DFT-PBE gives tetragonal NaSc2NbO6 (sodium scandium niobium oxide) [P4mm, tetragonal] a volume of 13.2 Å³/atom.

DFT-r2SCAN predicts that orthorhombic CsRbPt3S4 (cesium rubidium platinum sulfide) [Cmmm, orthorhombic] has a formation energy of -0.88 eV/atom.

LAK predicts that FeSb [P63/mmc] (spins ferromagnetic) has a density of states within about 0.4 eV of the Fermi level of 0.954 states/eV per atom, a spin polarisation near the Fermi level of -59.95 % and a largest spin moment on one atom of 2.314 μB.

optB88-vdW gives trigonal Ti2SnMoS8 (titanium tin molybdenum sulfide) [P3m1, trigonal] (remark: doubtful: it includes the strain energy of another functional's geometry) a formation energy of -0.95 eV/atom.